Calculated properties

gas-phase reaction Fe(CO)4(OH2) → Fe(CO)4 + H2O / a collision-limit estimate on PBE0-D3(BJ) (remark: not checked against measurements; a ground state's spin is unsure; at the collision or kT/h limit) / upper bound on log10(k∞/s⁻¹) at 200 °C 13.0 / upper bound on log10(k∞/s⁻¹) at 300 °C 13.1 / upper bound on log10(k∞/s⁻¹) at 400 °C 13.1
the gas-phase dissociative ionization e⁻ + SiF4(PMe3) → SiF4⁺ + PMe3 + 2 e⁻ / B2GP-PLYP-D3(BJ)//ωB97X-D3(BJ) (remark: not checked against measurements) / 0 K thermochemical limit for the reaction 15.55 eV
V_O defect in the interface region of a-SiO₂ on a-InGaZnO₄, 3.1 Å into the amorphous InGaZnO4 from interface 2, total charge 0, reaction: the O vacancy + H2 → 2 H on its cations / RPBE (remark: one path at one site in one model; an end point may not be fully relaxed; the path dips below its start; the path dips below its end; the reactants have a lower arrangement; not checked against measurements) / energy change of the reaction (products minus reactants) -0.69 eV
free pair of neutral carbon and molybdenum atoms, lowest electronic state found, positive if the Mo end is positive / scalar-relativistic r2SCAN / μ at 0.9 Å separation 0.62 D / μ at 1 Å separation 2.15 D / μ at 1.1 Å separation 2.95 D / μ at 1.2 Å separation 3.59 D / μ at 1.3 Å separation 4.16 D / μ at 1.4 Å separation 4.62 D